Computed values

## Cr3Al in Pm-3n, (111) surface, ending in half a plane of Al over 3 Cr
r2SCAN meta-GGA results
work function: 4.0 eV

## MgTi4N5 in Immm, (011) surface, ending in N over Ti, N, Ti, N, Ti, N and Ti
r2SCAN meta-GGA results
work function: 3.9 eV

## TbNiGa(100) surface in Pnma, Tb termination above Tb
r2SCAN meta-GGA results
work function: 3.0 eV

## FeAlSi2(100) surface in Cmcm, FeAlSi2 termination above FeAlSi2
r2SCAN meta-GGA results
work function: 4.9 eV

## CsCl-type MgPd(111) surface, Mg termination above Pd
r2SCAN meta-GGA results
work function: 3.4 eV

## CsNi2F6 in Fd-3m, (110) surface, ending in half a plane of F over CsNiF2
r2SCAN meta-GGA results
work function: 6.6 eV

## La3InTe2(011) surface in Immm, half a plane of La termination above Te, La and In
r2SCAN+rVV10 results
work function: 2.5 eV

## Ba2IrPtIn4(100) surface in Amm2, In termination above BaIr
r2SCAN meta-GGA results
work function: 3.6 eV